| Crystal | Symmetry | Case | Theory | Result |
|---|---|---|---|---|
| Mg₄Pt₂PdZn | R3̄m, rhombohedral | - | DFT-HSE06 | V/N 16.0 Å3/atom |
| RbSeO₂F | P2₁/m, monoclinic | - | DFT-HSE06 | theoretical direct band gap 5.219 eV |
| TlPbI₂Br | Pmmm, orthorhombic | - | HSE06@PBE | theoretical direct band gap 1.950 eV |
| Ba₄SbTe₂I | I4/mmm, tetragonal | - | DFT-r2SCAN | heat of formation -1.92 eV/atom |
| TiNb₂Si₂C₅ | P3m1, trigonal | - | MS2 | theoretical Eg 0.00 eV |
| ZrTaNb₆ | Amm2, orthorhombic | applied [001]–[010] shear of +1.2% | r²SCAN+SOC | average DOS within approximately ±0.2 eV of the Fermi level 1.433 states/eV per atom |
| C₂H₈IN | C2/m, monoclinic | P = 1.5 GPa | rVV10 | V/N 10.1 Å3/atom |
| Sc5Sb | Cmmm | on the lattice of Ti5Sb | DFT-PBEsol | theoretical Eg 0.00 eV |
| PbCdSeTe | P3m1, trigonal | - | DFT-PBEsol | heat of formation -0.30 eV/atom |
| NaLiV2S4 | P-3m1 | - | DFT-r2SCAN | compression modulus 83 GPa |
| Fr₃KBr₄ | Cmmm, orthorhombic | - | rSCAN | electron effective mass 0.36 m_0 |
| MgAu₄Sb₂ | P4₂/mnm, tetragonal | - | DFT-HSE06 | average DOS within approximately ±0.4 eV of the Fermi level 0.207 states/eV per atom |
| MnPdSeS3 | Cm | +1.6% uniaxial strain along [010], other dimensions held | DFT-HSE06 | net magnetization 0.50 μB per atom |
| RbHg₂ScTe₄ | I222, orthorhombic | - | DFT-HSE06 | longest Hg–neighbour distance in the first coordination sphere 2.657 Å |
| Ca3Hg | Cmcm | - | DFT-r2SCAN | average DOS within approximately ±0.2 eV of the Fermi level 0.996 states/eV per atom |
| In2O6BrCl | R3m | - | BLYP | compression modulus 12 GPa |